Simulation summary

According to vdW-DF, a (1 1 0)-oriented surface of La₂CoPtGe₄ in Amm2 (7.6 Å film) (remark: doubtful: it includes the strain energy of another functional's geometry) has a γ_surf of 1.11 J m⁻².
According to DFT (PBEsol), a (0 1 0)-oriented surface of Rb₂Si₂Se₅ in C2/c (8.0 Å film) has a calculated electronic band gap of 2.54 eV.
According to DFT (PBEsol), NiSb₂ in Pa-3 has a bulk modulus B_0 of 104 GPa.
At the SevenNet-0+D3(BJ) (machine-learned potential) level, InGa₂Al₂P₃Sb₂ in C2 shows a longitudinal sound speed in the polycrystalline material of 4.545 km/s, a polycrystalline transverse sound velocity of 2.174 km/s and a Θ_D (elastic) of 251.6 K.
At the DFT-LDA level, Cl substituting for S in PdPt₃S₄ in P4₂/m (1 in 16) (remark: doubtful: it includes the strain energy of another functional's geometry) shows a substitution energy of 1.25 eV.
At the WC level, a (0 0 1)-oriented surface of Nb₃Ga₂C in P4₁32 (7.0 Å film) shows a workfunction of 3.89 eV.
At the DFT (PBEsol) level, a (11-20)-oriented surface of ordered ScTe₀.₅S₀.₅ in P6₃/mmc (5.7 Å film) shows a γ_surf of 1.00 J m⁻².
According to r2SCAN meta-GGA, In6TeS2Se3 in Cm has an average electron effective mass of 0.14 mₑ.